orthorhombic SnWO5 (Pmn21) | LDA | energy of formation: -2.14 eV/atom
Cr3Re3C (Fd-3m) | PBE | net moment: 0.00 μB/atom
GeSi3 (Cmcm), +1.5% uniaxial strain along [001] | r²SCAN | energy relative to the unstrained cell: 2.319 meV/atom | uniaxial stress, positive in tension: 2.438 GPa
orthorhombic ordered ZnSe0.2Te0.8 (Imm2), +2.25% biaxial strain in the (001) plane | PET-OMat-S+D3(BJ) (machine-learned potential) | volume: 27.5 Å³/atom